With r²SCAN+rVV10, we obtain for Y6C3Te2 (space group No. 12) (remark: the magnetic order is undecided) a net magnetization of 0.1 μ_B/atom.

With DFT (r2SCAN), we obtain for Ba2CaMoO6 (space group I4/m) a net magnetization of 0.0 μ_B/atom.